r²SCAN run on CdI2-type titanium ditelluride finished: cohesive energy = 3.89 eV per atom; vs experiment: cohesive energy = 3.84 eV per atom (heats of formation)